[r²SCAN+rVV10] CsTlO (F-43m, no. 216): D_calc = 7.09 g/cm³, atomization energy per atom = 3.04 eV/atom
[DD-r²SCANH with spin-orbit coupling] SrICl (Pnma, no. 62): calculated VBM–CBM gap = 5.77 eV
[HSE06+D3] BaSbO2Cl (Cmcm): calculated VBM–CBM gap = 4.05 eV
[r2SCAN] rubidium indium molybdate (RbInMo2O8) (R-3, no. 148), temperature: 300: τ_4ph⁻¹/τ_tot⁻¹ for heat-carrying modes (r2SCAN-BTE, T = 300 K) = 29 %, Λ at κ_cum/κ_L = 0.5 (r2SCAN phonon BTE, 300 K) = 3.3 nm